First-principles data

With DFT (r2SCAN), we obtain for triclinic Au₅In₄Ge in P1, No. 1 a resistivity times mean free path along worst axis of 19.5 ×10⁻¹⁶ Ω m².
With DFT (r2SCAN), we obtain for TaCo5Ga4 in P4/mmm a resistivity times mean free path along worst axis of 36.2 ×10⁻¹⁶ Ω m².
Calculations on trigonal Sn₃As₂Te₆ in P3̄, No. 147 with r2SCAN+rVV10 yield a resistivity times mean free path along worst axis of 294 ×10⁻¹⁶ Ω m².
Calculations on LaPd8Al4 in I4/mmm with DFT (r2SCAN) yield a resistivity times mean free path along worst axis of 15.0 ×10⁻¹⁶ Ω m².